First-principles data

- K<sub>2</sub>NaGa<sub>3</sub>Te<sub>6</sub> in No. 12: WC average DOS within approximately ±0.4 eV of the Fermi level 0.341 states/eV per atom
- MnAsS<sub>4</sub>, Si<sub>As</sub> in a sheet, sublattice concentration 1/6: BEEF-vdW average DOS within approximately ±0.4 eV of the Fermi level 0.235 states/eV per atom, spin polarization near the Fermi level -32.68 %, total spin moment m<sub>s</sub> of the cell 13.42 μB, maximum spin magnetic moment on a single atom 2.594 μB
- Zr<sub>5</sub>N<sub>5</sub>O<sub>2</sub> in No. 12: WC average DOS within approximately ±0.4 eV of the Fermi level 0.129 states/eV per atom
- Pd<sub>2</sub>AuSnSb in No. 156: r2SCAN+rVV10+SOC average DOS within approximately ±0.4 eV of the Fermi level 0.379 states/eV per atom
- MgPd<sub>2</sub>Zn in No. 71: HSE06 average DOS within approximately ±0.4 eV of the Fermi level 0.203 states/eV per atom
- Ta<sub>5</sub>Nb<sub>3</sub>C<sub>2</sub>N<sub>2</sub> in No. 156, Sb<sub>Nb</sub> (site 1 of 3), sublattice concentration 1/12: HSE06 average DOS within approximately ±0.4 eV of the Fermi level 0.322 states/eV per atom
- Mg<sub>4</sub>Rh<sub>7</sub>As<sub>6</sub> in No. 229, neutral Vac<sub>Rh</sub> (4-fold site), supercell of 34 atoms: LAK average DOS within approximately ±0.4 eV of the Fermi level 0.332 states/eV per atom
- FePd<sub>7</sub> in No. 225: LDA average DOS within approximately ±0.4 eV of the Fermi level 1.255 states/eV per atom, spin polarization near the Fermi level -27.05 %, maximum spin magnetic moment on a single atom 3.299 μB